First-principles data

compound	symmetry	system	functional	result	expt.
PbSnSTe	#160	-	DFT-PBEsol	lattice parameter a 4.302 angstrom; unit cell dimension c 20.99 angstrom; ρ 7.191 g/cm^3; average nearest-neighbour interatomic distance 2.969 angstrom; minimum distance between any two atoms 2.889 angstrom	-
chalcopyrite CuInS2	I-42d	Al substituting for In, 1 in 8	DFT-PBE	lattice parameter a 5.547 angstrom; unit cell dimension c 11.15 angstrom; mean dopant–neighbour distance over the 4 closest atoms 2.310 angstrom; ΔV/V (per-atom volumes) -1.880 %	-
InGa3As4	#38	tin at the indium position (Sn(In)), 1 out of 4	DFT-r2SCAN	lattice parameter a 4.097 angstrom; cell parameter along the b axis 8.227 angstrom; unit cell dimension c 11.60 angstrom; mean dopant–neighbour distance over the 4 closest atoms 2.612 angstrom; ΔV/V (per-atom volumes) 1.098 %	-
InBAl2SbP3	#25	-	DFT-PBEsol	lattice parameter a 3.868 angstrom; cell parameter along the b axis 7.742 angstrom; unit cell dimension c 5.587 angstrom; ρ 3.914 g/cm^3; average nearest-neighbour interatomic distance 2.225 angstrom; mean nearest-neighbor distance dNN(Sb) 2.324 angstrom	-
HfTaNbC3	#156	-	DFT-PBE	lattice parameter a 3.209 angstrom; unit cell dimension c 7.845 angstrom	-
CoAl	#59	-	DFT-PBE	lattice parameter a 2.677 angstrom; cell parameter along the b axis 3.606 angstrom; unit cell dimension c 5.063 angstrom; ρ 5.838 g/cm^3; average nearest-neighbour interatomic distance 2.459 angstrom; minimum distance between any two atoms 2.459 angstrom	CoAl (B2, Pm-3m): density 6.14 g/cm³ (from lattice parameters)
ScInN2	R-3m	C substituting for N, 1 in 14	DFT-PBEsol	lattice parameter a 3.264 angstrom; unit cell dimension c 15.57 angstrom; mean dopant–neighbour distance over the 6 closest atoms 2.287 angstrom; ΔV/V (per-atom volumes) 0.781 %	-
SnC	#186	gallium at the tin position (Ga(Sn)) (site 2 of 2), 1 out of 16	DFT-PBEsol	lattice parameter a 3.535 angstrom; unit cell dimension c 11.59 angstrom; mean dopant–neighbour distance over the 4 closest atoms 2.076 angstrom; ΔV/V (per-atom volumes) -1.394 %	-
Ni2Cu5	#12	-	DFT-r2SCAN	lattice parameter a 8.307 angstrom; cell parameter along the b axis 2.504 angstrom; unit cell dimension c 7.523 angstrom; ρ 9.280 g/cm^3; average nearest-neighbour interatomic distance 2.487 angstrom; lattice angle β of the conventional cell 95.72 deg	-
InGaSSe	#160	-	PBE+D3(BJ)	lattice parameter a 3.819 angstrom; unit cell dimension c 23.97 angstrom; ρ 4.861 g/cm^3; average nearest-neighbour interatomic distance 2.506 angstrom; average interlayer spacing 7.991 angstrom	-
SnSSe	#156	tellurium at the selenium position (Te(Se)) (site 2 of 3), 1 out of 12	PBE+D3(BJ)	lattice parameter a 3.766 angstrom; unit cell dimension c 17.93 angstrom; mean dopant–neighbour distance over the 3 closest atoms 2.876 angstrom; ΔV/V (per-atom volumes) 1.013 %	-
zinc-blende SiGe	F-43m	-	DFT-PBE	lattice parameter a 5.613 angstrom	-